Simulation summary

crystal	system	method	computed min. direct gap [eV]
Al2TeSe	two-dimensional crystal, bilayer, 180° twist, Se above a hollow site	HSE06@PBE	2.494